Q: What does r²SCAN-D4/SMD//B3LYP-D4 give for Si–O bond scission in Si(CH₃)(OH)₂-OSiH₃, a molecular model of low-k organosilicate glass, via acidic hydrolysis with H₃O⁺ in water (2 further explicit waters, etchant at 1 mol/L, associative path) (remark: this method missed its lab check; probably too high, as the hydronium must stay beside the bond)?
A: The Gibbs energy of activation at 25 °C taken as the largest increase from the reactants or any preceding minimum is 87.4 kJ mol⁻¹ and the base-10 logarithm of the per-bond Eyring rate in s⁻¹ at 25 °C and an etchant concentration of 1 mol L⁻¹ is -2.5.

Q: What does r²SCAN-D4/SMD//B3LYP-D4 give for the aqueous cleavage of the Si-O bond of Si(OH)-O at a corner of the cube Si8O12, whose other corners bear H (a cluster model of SiO2) by water (helped by H3PO4) (3 further explicit waters, etchant at 1 mol/L, a second alternative to the lowest path found, associative path) (remark: this method missed its lab check)?
A: The Gibbs energy of activation at 25 °C taken as the largest increase from the reactants or any preceding minimum is 98.8 kJ mol⁻¹.

Task: estimate the ωB97M-V/SMD//B3LYP-D4 result for HF-induced Si–Si bond scission in the silicon model cluster Si(OH)₃–SiH₂SiH₃ in the aqueous phase (3 further explicit waters, etchant at 1 mol/L, associative path) (remark: this method missed its lab check).
Answer: Gibbs energy of activation at 25 °C taken as the largest increase from the reactants or any preceding minimum 64.8 kJ mol⁻¹, base-10 logarithm of the per-bond Eyring rate in s⁻¹ at 25 °C and an etchant concentration of 1 mol L⁻¹ 1.4 and per-bond log_10(k_TST/L mol⁻¹ s⁻¹) at 25 °C in the dilute limit 1.4

Q: What does ωB97M-V/SMD//B3LYP-D4 give for Si-N bond breaking by acid hydrolysis (H₃O⁺ in water, Si3N4 cluster model Si(OH)₃-NHSiH₃) (2 further explicit waters, etchant at 1 mol/L, associative path) (remark: this method missed its lab check; ωB97M-V's Si-N barriers are far below those from measured etch rates)?
A: The Gibbs energy of activation at 25 °C taken as the largest increase from the reactants or any preceding minimum is 34.3 kJ mol⁻¹, the base-10 logarithm of the per-bond Eyring rate in s⁻¹ at 25 °C and an etchant concentration of 1 mol L⁻¹ is 6.8 and the per-bond log_10(k_TST/L mol⁻¹ s⁻¹) at 25 °C in the dilute limit is 6.8.

Task: estimate the ωB97M-V/C-PCM//B3LYP-D4 result for H₃PO₄-assisted hydrolysis of the Si–N bond in the silicon nitride cluster model Si(NH₂)₂F-N(SiH₃)₂ in aqueous solution (3 further explicit waters, etchant at 1 mol/L, associative path) (remark: this method missed its lab check; probably overstates the barrier, as another protonated group would leave first; counts from a minimum that may not be reached; ωB97M-V's Si-N barriers are far below those from measured etch rates).
Answer: activation free energy at 25 °C (largest rise from the reactants or any earlier minimum, on or off the pathway) 47.1 kJ mol⁻¹ and base-10 logarithm of the per-bond Eyring rate in s⁻¹ at 25 °C and an etchant concentration of 1 mol L⁻¹ 4.5

Q: What does ωB97M-V/SMD//B3LYP-D4 give for the aqueous oxidation of the Si-Si bond of Si(OH)3-SiH2BH3⁻ (a cluster model of boron-doped silicon) by H2O2 (3 further explicit waters, etchant at 1 mol/L, an alternative to the lowest path found, multistep oxidation) (remark: this method missed its lab check)?
A: The Gibbs energy of activation at 25 °C taken as the largest increase from the reactants or any preceding minimum is 125.2 kJ mol⁻¹.

Q: What does ωB97M-V/SMD//B3LYP-D4 give for the breaking of the Si-O bond in a cluster model of SiO₂, Si(OH)₃-OSiH₃, on reaction with HF₂⁻ in the aqueous phase (6 further explicit waters, etchant at 1 mol/L, associative path) (remark: this method missed its lab check)?
A: The Gibbs energy of activation at 25 °C taken as the largest increase from the reactants or any preceding minimum is 56.1 kJ mol⁻¹, the base-10 logarithm of the per-bond Eyring rate in s⁻¹ at 25 °C and an etchant concentration of 1 mol L⁻¹ is 3.0 and the per-bond log_10(k_TST/L mol⁻¹ s⁻¹) at 25 °C in the dilute limit is 3.0.

Task: estimate the ωB97M-V/SMD//B3LYP-D4 result for the HF/H₃O⁺ pathway for Si–O cleavage of the SiO_xN_y model cluster Si(OH)₃-OSi(NH₂)₃ in water (3 further explicit waters, etchant at 1 mol/L, its parts already together, an alternative to the lowest path found, associative path) (remark: this method missed its lab check).
Answer: Gibbs energy of activation at 25 °C taken as the largest increase from the reactants or any preceding minimum 29.8 kJ mol⁻¹

Q: What does LC-ωPBE-D3(BJ)/SMD//B3LYP-D4 give for water attack on cluster-modeled GeS₂ (GeH₂(OH)-SGeH₃) with Ge-S bond rupture in aqueous solution (3 further explicit waters, in pure water, an alternative to the lowest path found, associative path) (remark: this method missed its lab check; rough, as a constrained structure stands in for a saddle)?
A: The Gibbs energy of activation at 25 °C taken as the largest increase from the reactants or any preceding minimum is 97.0 kJ mol⁻¹.

Q: What does LC-ωPBE-D3(BJ)/SMD//B3LYP-D4 give for the aqueous cleavage of the Si-O bond of Si(GeH3)3-OH (a cluster model of SiGe) by HF with H3O⁺ (3 further explicit waters, etchant at 1 mol/L, its parts already together, associative path) (remark: this method missed its lab check; rough, as its top isn't a saddle)?
A: The Gibbs energy of activation at 25 °C taken as the largest increase from the reactants or any preceding minimum is 45.1 kJ mol⁻¹ and the log10 of the Eyring rate constant per bond (s⁻¹) at 25 °C and 1 M preassociated etchant is 4.9.

Task: estimate the LC-ωPBE-D3(BJ)/SMD//B3LYP-D4 result for OH⁻-induced Si–Si cleavage of SiF₃-SiH₂SiH₃ in water (cluster model for Si) (3 further explicit waters, etchant at 1 mol/L, associative path) (remark: this method missed its lab check).
Answer: Gibbs energy of activation at 25 °C taken as the largest increase from the reactants or any preceding minimum 81.5 kJ mol⁻¹ and base-10 logarithm of the per-bond Eyring rate in s⁻¹ at 25 °C and an etchant concentration of 1 mol L⁻¹ -1.5

Task: estimate the ωB97M-V/C-PCM//B3LYP-D4 result for the aqueous oxidation of the Si-As bond of SiH2(OH)-AsH2 (a cluster model of arsenic-doped silicon) by H2O2 with HF (3 further explicit waters, etchant at 1 mol/L, its parts already together, an alternative to the lowest path found, multistep oxidation) (remark: this method missed its lab check).
Answer: Gibbs energy of activation at 25 °C taken as the largest increase from the reactants or any preceding minimum 83.4 kJ mol⁻¹

Q: What does LC-ωPBE-D3(BJ)/SMD//B3LYP-D4 give for the aqueous oxidation of the Ge-Ge bond of Ge(OGeH3)3-GeH3 (a cluster model of germanium under its native oxide) by H2O2 (3 further explicit waters, etchant at 1 mol/L, multistep oxidation) (remark: this method missed its lab check; ωB97M-V's barriers for Ge and SiGe are far above those from measured etch rates)?
A: The Gibbs energy of activation at 25 °C taken as the largest increase from the reactants or any preceding minimum is 142.4 kJ mol⁻¹ and the base-10 logarithm of the per-bond Eyring rate in s⁻¹ at 25 °C and an etchant concentration of 1 mol L⁻¹ is -12.2.

Q: What does r²SCAN-D4/SMD//B3LYP-D4 give for the hydrolysis of the Ge-Ge bond in GeH₂(GeH₃)-GeH₃ (a cluster model of germanium) in aqueous solution (6 further explicit waters, in pure water, direct path with no adduct) (remark: this method missed its lab check; rough, as its top isn't a saddle; ωB97M-V's barriers for Ge and SiGe are far above those from measured etch rates)?
A: The Gibbs energy of activation at 25 °C taken as the largest increase from the reactants or any preceding minimum is 158.3 kJ mol⁻¹ and the log10(k_Eyring/s⁻¹) per bond at 25 °C in pure water is -14.9.

Q: What does ωB97M-V/SMD//B3LYP-D4 give for the aqueous oxidation of the Si-As bond of SiH2(OH)-AsH2 (a cluster model of arsenic-doped silicon) by H2SO5 (3 further explicit waters, etchant at 1 mol/L, its parts already together, multistep oxidation) (remark: this method missed its lab check; B3LYP-D4 and ωB97M-V disagree, so the saddle may be misplaced)?
A: The Gibbs energy of activation at 25 °C taken as the largest increase from the reactants or any preceding minimum is 89.3 kJ mol⁻¹ and the log10 of the Eyring rate constant per bond (s⁻¹) at 25 °C and 1 M preassociated etchant is -2.9.

Q: What does r²SCAN-D4/SMD//B3LYP-D4 give for the aqueous-phase reaction of F⁻ with SiH(SiH₃)₂-SiH₃ (Si cluster model) that breaks the Si-Si bond (2 further explicit waters, etchant at 1 mol/L, an alternative to the lowest path found, direct path with no adduct) (remark: this method missed its lab check; rough, as a constrained structure stands in for a saddle)?
A: The Gibbs energy of activation at 25 °C taken as the largest increase from the reactants or any preceding minimum is 106.5 kJ mol⁻¹.

Q: What does ωB97M-V/SMD//B3LYP-D4 give for the aqueous cleavage of the Si-Si bond of SiH(OSiH3)(SiH3)-SiH3 (a cluster model of silicon's native oxide) by water (helped by H3PO4) (3 further explicit waters, etchant at 1 mol/L, associative path) (remark: this method missed its lab check)?
A: The Gibbs energy of activation at 25 °C taken as the largest increase from the reactants or any preceding minimum is 122.6 kJ mol⁻¹, the base-10 logarithm of the per-bond Eyring rate in s⁻¹ at 25 °C and an etchant concentration of 1 mol L⁻¹ is -8.7 and the per-bond log_10(k_TST/L mol⁻¹ s⁻¹) at 25 °C in the dilute limit is -8.7.

Task: estimate the ωB97M-V/C-PCM//B3LYP-D4 result for HF-induced Si–Si bond scission in the silicon model cluster SiH(SiH₃)₂–SiH₃ in the aqueous phase (1 further explicit water, etchant at 1 mol/L, associative path) (remark: this method missed its lab check).
Answer: Gibbs energy of activation at 25 °C taken as the largest increase from the reactants or any preceding minimum 187.0 kJ mol⁻¹ and base-10 logarithm of the per-bond Eyring rate in s⁻¹ at 25 °C and an etchant concentration of 1 mol L⁻¹ -20.0

Task: estimate the ωB97M-V/SMD//B3LYP-D4 result for the aqueous cleavage of the Si-O bond of SiF-O at a corner of the cage Si4O6, whose other corners bear H (a cluster model of SiO2) by water (helped by H3PO4) (3 further explicit waters, etchant at 1 mol/L, an alternative to the lowest path found, associative path) (remark: this method missed its lab check).
Answer: Gibbs energy of activation at 25 °C taken as the largest increase from the reactants or any preceding minimum 40.5 kJ mol⁻¹

Task: estimate the ωB97M-V/SMD//B3LYP-D4 result for Si-N bond breaking by H2O, with assistance from H₃PO₄, in the water-solvated SiF₃-NHSi(CH₃)₃ cluster model of SiCN (3 further explicit waters, etchant at 1 mol/L, associative path) (remark: this method missed its lab check; ωB97M-V's Si-N barriers are far below those from measured etch rates).
Answer: Gibbs energy of activation at 25 °C taken as the largest increase from the reactants or any preceding minimum 60.3 kJ mol⁻¹ and base-10 logarithm of the per-bond Eyring rate in s⁻¹ at 25 °C and an etchant concentration of 1 mol L⁻¹ 2.2

Q: What does PBE0-D3(BJ)/SMD//B3LYP-D4 give for the breaking of the Sn-O bond in a cluster model of SnO₂, Sn(OH)₃-OSn(OH)₃, on reaction with HF₂⁻ in the aqueous phase (6 further explicit waters, etchant at 1 mol/L, an alternative to the lowest path found, a path on which the metal first binds the new group) (remark: this method missed its lab check; the metal has fewer neighbors than in many solids, so may react far more easily than its film; the metal may hold too few waters; ωB97M-V's barriers on metals are below measured ones; forms with a further bridge, which can be much lower, were left out)?
A: The Gibbs energy of activation at 25 °C taken as the largest increase from the reactants or any preceding minimum is 60.0 kJ mol⁻¹.

Q: What does r²SCAN-D4/SMD//B3LYP-D4 give for the Ge(SiH₃)₃-SiH₃ + HF₂⁻ + NH₄⁺ reaction (aqueous, Ge-Si cleavage, SiGe cluster model) (3 further explicit waters, etchant at 1 mol/L, its parts already together, direct path with no adduct) (remark: this method missed its lab check; ωB97M-V's barriers for Ge and SiGe are far above those from measured etch rates)?
A: The Gibbs energy of activation at 25 °C taken as the largest increase from the reactants or any preceding minimum is 182.4 kJ mol⁻¹ and the log10 of the Eyring rate constant per bond (s⁻¹) at 25 °C and 1 M preassociated etchant is -19.2.

Q: What does LC-ωPBE-D3(BJ)/SMD//B3LYP-D4 give for rupture of the silicon–carbon bond of the low-k organosilicate model compound Si(OH)₃-CH₃ by HF in an aqueous medium (no further explicit waters, etchant at 1 mol/L, an alternative to the lowest path found, direct path with no adduct) (remark: this method missed its lab check)?
A: The Gibbs energy of activation at 25 °C taken as the largest increase from the reactants or any preceding minimum is 166.9 kJ mol⁻¹.

Task: estimate the r²SCAN-D4/SMD//B3LYP-D4 result for the aqueous cleavage of the Si-N bond of SiF3-NHSiF3 (a cluster model of silicon nitride) by H3PO4 (3 further explicit waters, etchant at 1 mol/L, an alternative to the lowest path found, associative path) (remark: this method missed its lab check; ωB97M-V's Si-N barriers are far below those from measured etch rates).
Answer: Gibbs energy of activation at 25 °C taken as the largest increase from the reactants or any preceding minimum 39.0 kJ mol⁻¹

Task: estimate the r²SCAN-D4/SMD//B3LYP-D4 result for aqueous HF₂⁻ cleaving the Si-Si bond of SiH₂(NH₂)-SiH₃ (silicon-rich nitride, cluster model) (3 further explicit waters, etchant at 1 mol/L, associative path) (remark: this method missed its lab check).
Answer: Gibbs energy of activation at 25 °C taken as the largest increase from the reactants or any preceding minimum 35.3 kJ mol⁻¹ and base-10 logarithm of the per-bond Eyring rate in s⁻¹ at 25 °C and an etchant concentration of 1 mol L⁻¹ 6.6

Task: estimate the ωB97M-V/C-PCM//B3LYP-D4 result for peracetic acid oxidation of the Ge–Ge bond of the Ge model cluster Ge(OH)₂F–GeH₃ in water (3 further explicit waters, etchant at 1 mol/L, multistep oxidation) (remark: this method missed its lab check; probably too high, as this functional overestimates saddles with a long O-O bond; ωB97M-V's barriers for Ge and SiGe are far above those from measured etch rates).
Answer: Gibbs energy of activation at 25 °C taken as the largest increase from the reactants or any preceding minimum 100.8 kJ mol⁻¹ and base-10 logarithm of the per-bond Eyring rate in s⁻¹ at 25 °C and an etchant concentration of 1 mol L⁻¹ -4.9

Task: estimate the LC-ωPBE-D3(BJ)/SMD//B3LYP-D4 result for aqueous acid attack by H₃O⁺ on cluster-modeled HfO₂ (Hf(OH)₃-OHf(OH)₃) with hydrolytic Hf-O bond rupture (2 further explicit waters, etchant at 1 mol/L, hydrolysis) (remark: this method missed its lab check; the metal has fewer neighbors than in many solids, so may react far more easily than its film; the metal may hold too few waters; ωB97M-V's barriers on metals are below measured ones; forms with a further bridge, which can be much lower, were left out).
Answer: Gibbs energy of activation at 25 °C taken as the largest increase from the reactants or any preceding minimum 55.4 kJ mol⁻¹ and base-10 logarithm of the per-bond Eyring rate in s⁻¹ at 25 °C and an etchant concentration of 1 mol L⁻¹ 3.1

Q: What does PBE0-D3(BJ)/SMD//B3LYP-D4 give for the aqueous cleavage of the Al-N bond of Al(OH)2(H2O)-NHAl(OH)2(H2O) (a cluster model of AlN) by H2SO4 (3 further explicit waters, etchant at 1 mol/L, its parts already together, a path on which the metal first binds the new group) (remark: this method missed its lab check; the metal has fewer neighbors than in many solids, so may react far more easily than its film; the metal may hold too few waters; ωB97M-V's barriers on metals are below measured ones; forms with a further bridge, which can be much lower, were left out)?
A: The Gibbs energy of activation at 25 °C taken as the largest increase from the reactants or any preceding minimum is 66.2 kJ mol⁻¹ and the log10 of the Eyring rate constant per bond (s⁻¹) at 25 °C and 1 M preassociated etchant is 1.2.

Task: estimate the r²SCAN-D4/SMD//B3LYP-D4 result for the cleavage of the Ta–O bond by HF in water for the TaO(OH)₂-OTaO(OH)₂ cluster model of Ta₂O₅ (4 further explicit waters, etchant at 1 mol/L, a path on which the metal first binds the new group) (remark: this method missed its lab check; the vibrations don't confirm a saddle; the metal has fewer neighbors than in many solids, so may react far more easily than its film; the metal may hold too few waters; ωB97M-V's barriers on metals are below measured ones; forms with a further bridge, which can be much lower, were left out).
Answer: Gibbs energy of activation at 25 °C taken as the largest increase from the reactants or any preceding minimum 63.6 kJ mol⁻¹ and base-10 logarithm of the per-bond Eyring rate in s⁻¹ at 25 °C and an etchant concentration of 1 mol L⁻¹ 1.7

Q: What does ωB97M-V/C-PCM//B3LYP-D4 give for the aqueous cleavage of the Al-Sb bond of Al(OH)2(H2O)-SbH2 (a cluster model of AlSb) by H3PO4 (3 further explicit waters, etchant at 1 mol/L, a path on which the metal first binds the new group) (remark: this method missed its lab check; the metal has fewer neighbors than in many solids, so may react far more easily than its film; the metal may hold too few waters; ωB97M-V's barriers on metals are below measured ones)?
A: The Gibbs energy of activation at 25 °C taken as the largest increase from the reactants or any preceding minimum is 31.2 kJ mol⁻¹ and the base-10 logarithm of the per-bond Eyring rate in s⁻¹ at 25 °C and an etchant concentration of 1 mol L⁻¹ is 7.3.

Q: What does r²SCAN-D4/SMD//B3LYP-D4 give for breaking of the Si–O bond in the SiO₂ model compound Si(OSiH₃)(OH)F-OSiH₃ by the HO₂⁻ ion (its O–O bond remaining unbroken) under aqueous conditions (3 further explicit waters, etchant at 1 mol/L, associative path) (remark: this method missed its lab check)?
A: The Gibbs energy of activation at 25 °C taken as the largest increase from the reactants or any preceding minimum is 61.0 kJ mol⁻¹ and the base-10 logarithm of the per-bond Eyring rate in s⁻¹ at 25 °C and an etchant concentration of 1 mol L⁻¹ is 2.1.

Q: What does LC-ωPBE-D3(BJ)/SMD//B3LYP-D4 give for the aqueous cleavage of the Si-O bond of Si(NH2)(OH)2-OSiH3 (a cluster model of silicon oxynitride) by water (helped by H3PO4) (3 further explicit waters, etchant at 1 mol/L, associative path) (remark: this method missed its lab check; probably overstates the barrier, as another protonated group would leave first; rough, as its top isn't a saddle)?
A: The activation free energy at 25 °C (largest rise from the reactants or any earlier minimum, on or off the pathway) is 57.7 kJ mol⁻¹ and the base-10 logarithm of the per-bond Eyring rate in s⁻¹ at 25 °C and an etchant concentration of 1 mol L⁻¹ is 2.7.